We ran HISS on Ta3NbRu2 (P1) and found that its theoretical band gap is 0.00 eV.